First-principles data

Q: What does r²SCAN fit to orders give for FeGeO3(OH) (Cc) (transition: Néel)?
A: The Weiss constant from a fit to ordered spin states is -659 K.